With r2SCAN, we obtain for Pb2Fe2Ca2C (space group C2/m, #12) ((001) biaxial strain, ε∥ = -4.5%, ε⊥ = 0) a mean distance to the nearest neighbour of 2.222 Å, a shortest distance from C to its first shell of neighbours of 1.737 Å and a longest distance from C to its first shell of neighbours of 1.737 Å. Calculations on Sr3Bi2O4Te2 (space group R-3m) with rVV10 yield a hole mass (harmonic mean over directions) of 0.221 m_e. Calculations on AlAs (aluminium arsenide) (space group Cmcm, #63) with HSE06 yield an energy of formation of -0.28 eV per atom. Experiment gives AlAs (F-43m) a formation enthalpy of -116.32 kJ/mol (298.15 K). Calculations on Pd3Se4 (space group C2/m, #12) (-1% uniaxial strain parallel to [100]) with r2SCAN yield a lattice constant a of 12.73 Å, a lattice constant b of 3.847 Å, a lattice constant c of 6.405 Å, a density of 7.671 g/cm³, a mean distance to the nearest neighbour of 2.548 Å and a shortest distance from Pd to its first shell of neighbours of 2.532 Å. With HSE06, we obtain for AgK4RbAs2 (space group R-3m, #166) a mean electron mass of 0.20 electron masses. Calculations on InPt2Pd4La2 (space group C2/m, #12) with r2SCAN yield a density of states within about 0.2 eV of the Fermi level of 0.396 states/eV per atom. With r2SCAN, we obtain for ZrHfMg2N4 (space group P2/m, #10) a bulk modulus of 193 GPa. With HSE06, we obtain for Sc3ZrAu2 (space group P4/mmm) a volume of 21.0 Å³ per atom. Calculations on Hf2S (dihafnium sulfide) (space group P6_3/mmc, #194) (-1.6% uniaxial strain parallel to [1-100]) with AM05 (remark: doubtful) yield a density of states within about 0.2 eV of the Fermi level of 0.483 states/eV per atom. Calculations on Li2EuGeS4 (space group I-42m) (+1.5% biaxial strain in the (100) plane, other dimensions held) with PET-OMat-S (machine-learned potential) yield an energy relative to the unstrained cell of 2.753 meV/atom and a mean in-plane stress, positive in tension of 1.357 GPa. Calculations on In6CoMn5 (space group Immm, #71) with PBEsol yield an energy of formation of 0.21 eV per atom. Calculations on NiBa4 (space group Pm-3m, #221) with PBEsol yield a lowest optical phonon at the zone centre (negative if imaginary) of 46.56 cm⁻¹. With PET-MAD-S 1.6+D3(BJ) (machine-learned potential), we obtain for CoKO2 (space group R-3m, #166) an elastic constant C44 of 71.70 GPa, a Poisson's ratio (Hill average) of 0.246, a longitudinal speed of sound in a polycrystal of 7.309 km/s, a transverse speed of sound in a polycrystal of 4.243 km/s and an elastic Debye temperature of 632.3 K. With HSE06+D3, we obtain for GaSCl (space group R3m, #160) a calculated smallest direct gap of 3.930 eV. Calculations on MnNb4 (space group I4/m, #87) with PET-OMat-S (machine-learned potential) yield an elastic constant C44 of 15.78 GPa, a Poisson's ratio (Hill average) of 0.425, a longitudinal speed of sound in a polycrystal of 5.069 km/s, a transverse speed of sound in a polycrystal of 1.827 km/s and an elastic Debye temperature of 240.8 K. Calculations on Ag2GeTe3 (space group Cmc2_1, #36) ((100) biaxial strain, ε∥ = -4.5%, ε⊥ = 0) with HSE06 yield a calculated band gap of 0.93 eV. Experiment gives unstrained Ag2GeTe3 (phase not stated) a band gap of 0.25 eV (existence of the compound disputed).